DFT results

r²SCAN predicts that AgZnInSe3(010) (space group Cm, no. 8) (6.2 Å thick film) has an electron affinity of 4.19 eV. HSE gives the (100) surface of CaMgGe (space group Pnma) (14.8 Å film) an electron affinity of 1.77 eV. HSE gives Li2CaAg2As2(10-11) (space group R-3m, no. 166) (7.5 Å thick film) an electron affinity of 2.91 eV. PBEsol+D3(BJ) gives a nanosheet of ordered In0.25Ga0.75Se0.875S0.125 (space group Cm, no. 8) (2L) (remark: doubtful) an electron affinity of 3.93 eV. PBEsol+D3(BJ) gives SrCuBiS3(010) (space group P21/m, no. 11) (3.9 Å thick film) an electron affinity of 2.89 eV. r²SCAN+rVV10 gives a nanosheet of ordered HfS1.75Se0.25 (space group Cm, no. 8) (layer number N = 1) an electron affinity of 5.09 eV. r²SCAN predicts that Ca2SnTe3(10-10) (space group P-3m1, no. 164) (11.6 Å thick film) has an electron affinity of 2.67 eV. GGA-PBEsol predicts that ordered In0.5Al0.5Se(11-20) (space group R3m, no. 160) (3.7 Å thick film) has an electron affinity of 4.83 eV.